When tetragonal Mo2W3Nb(110) surface [P4/mmm] (8.9 Å film) is calculated with r²SCAN+SOC (remark: doubtful: it includes the strain energy of another functional's geometry), the specific surface energy is 3.15 J/m2.
When the (11-20) surface of Ga3N2P [P3m1] (5.1 Å film) is calculated with LDA (remark: doubtful: it includes the strain energy of another functional's geometry), the specific surface energy is 1.14 J/m2.
When tetragonal ordered Mg0.5Zn0.5Te(110) surface [I-42d] (6.7 Å film) is calculated with HSE06, the specific surface energy is 0.33 J/m2.
When monoclinic ordered Mg0.25Zn0.75S0.25Se0.75(010) surface [Cm] (6.0 Å film) is calculated with r2SCAN, the specific surface energy is 0.47 J/m2.
When the (10-10) surface of Hf6VAs2 [P-62m] (12.7 Å film) is calculated with HISS (remark: doubtful: it includes the strain energy of another functional's geometry), the specific surface energy is 1.45 J/m2.
We ran SCAN+rVV10 on tetragonal Cu2Y2Mg(100) surface [P4/mbm] (3.8 Å film) (remark: doubtful: it includes the strain energy of another functional's geometry) and found that its specific surface energy is 1.41 J/m2.
When the (010) surface of Cs2In2As2O [C2/m] (10.8 Å film) is calculated with SevenNet-l3i5+D3(BJ) (machine-learned potential), the specific surface energy is 0.46 J/m2.
When the (100) surface of Mg2Zn3S5 [I-4m2] (7.7 Å film) is calculated with rVV10 (remark: doubtful: it includes the strain energy of another functional's geometry), the specific surface energy is 0.66 J/m2.
We ran r2SCAN on rhombohedral Bi2SrLi4(10-10) surface [R-3m] (4.1 Å film) and found that its specific surface energy is 0.67 J/m2.
We ran r²SCAN+SOC on orthorhombic InAg2(001) surface [Cmcm] (7.2 Å film) (remark: doubtful: it includes the strain energy of another functional's geometry) and found that its specific surface energy is 0.69 J/m2.
When monoclinic Hg2CdS3(010) surface [Cc] (6.2 Å film) is calculated with Stillinger-Weber (force field), the specific surface energy is 0.79 J/m2.
We ran r2SCAN on cubic ordered Rb0.5K0.5Cl(110) surface [Fm-3m] (10.8 Å film) and found that its specific surface energy is 0.22 J/m2.
We ran LDA on tetragonal Y2CaO2(101) surface [I4/mmm] (11.3 Å film) (remark: doubtful: it includes the strain energy of another functional's geometry) and found that its specific surface energy is 0.87 J/m2.
When cubic CuZr4Se4S4(001) surface [F-43m] (5.2 Å film) is calculated with HSE06 (remark: doubtful: it includes the strain energy of another functional's geometry), the specific surface energy is 0.47 J/m2.
When the (110) surface of ZnGaBi [F-43m] (18.6 Å film) is calculated with r2SCAN, the specific surface energy is 0.43 J/m2.
We ran r²SCAN+D3(BJ) on the (100) surface of TiWCu [P4/nmm] (6.3 Å film) and found that its specific surface energy is 3.48 J/m2.
When cubic Mn3Ge(311) surface [Pm-3m] (6.5 Å film) is calculated with PBEsol (remark: doubtful), the specific surface energy is 2.25 J/m2.
When rhombohedral Ga3Rh4Sc(10-10) surface [R-3m] (6.2 Å film) is calculated with PBEsol, the specific surface energy is 1.99 J/m2.
We ran PET-OMAD-S (machine-learned potential) on cubic InAgIrMg(110) surface [F-43m] (4.6 Å film) and found that its specific surface energy is 1.03 J/m2.
When tetragonal tantalum diarsenide(101) surface [I4/mmm] (9.5 Å film) is calculated with HSE06 (remark: doubtful: it includes the strain energy of another functional's geometry), the specific surface energy is 0.66 J/m2.
When orthorhombic Ru3TiP2(010) surface [Pmc21] (13.6 Å film) is calculated with LDA (remark: doubtful: it includes the strain energy of another functional's geometry), the specific surface energy is 2.72 J/m2.
We ran PBEsol on tetragonal RhIr2Cr(100) surface [I4/mmm] (7.5 Å film) and found that its specific surface energy is 3.26 J/m2.
When orthorhombic Ru3Cr(100) surface [Imm2] (8.0 Å film) is calculated with PET-OMat-S (machine-learned potential), the specific surface energy is 2.92 J/m2.
When tetragonal Ir4Sc5Mg(110) surface [P4/mmm] (6.6 Å film) is calculated with r²SCAN+D3(BJ), the specific surface energy is 2.00 J/m2.